First-principles data

When a bilayer of GaSe-type Ga2SSe (S-Ga-Ga-Se from the bottom) in AbbA CbbC stacking (stacking order: bottom → top, anions: uppercase) is calculated with HSE06 on r²SCAN+rVV10 geometries (remark: not checked against measurements), the valence band maximum relative to the vacuum above (at 0.17 of the way from Γ to K) is -6.009 eV, the share of the valence band maximum on layer 1 from the bottom is 65 %, the share of the valence band maximum on layer 2 from the bottom is 35 %, the conduction band minimum relative to the vacuum above (at M) is -3.403 eV, the share of the conduction band minimum on layer 1 from the bottom is 9 % and the share of the conduction band minimum on layer 2 from the bottom is 91 %.